Computed values

| formula | system | theory | result |
|---|---|---|---|
| first transition state in the aqueous cleavage of the Si-F bond of Si(OH)3-F by acid hydrolysis with H3O⁺ | no further explicit waters, etchant at 1 mol/L, associative path; at this point: Si-O forms and H transfer | ωB97M-V/SMD//B3LYP-D4 | Wiberg bond order (WBO) of the silicon–fluorine bond to the leaving group 0.62; central Si atomic charge (IAO) 2.03 e; intrinsic atomic orbital (IAO) charge of the departing fluorine -0.59 e; Wiberg index of the developing Si···O bond 0.15 |
| the intermediate in the aqueous cleavage of the Si-O bond of Si(OH)-O at a corner of the cube Si8O12, whose other corners bear H (a cluster model of SiO2) by HF2⁻ | 3 further explicit waters, etchant at 1 mol/L, associative path; at this point: adduct | ωB97M-V/SMD//B3LYP-D4 | bond order (Wiberg) of the new Si–F linkage 0.46 |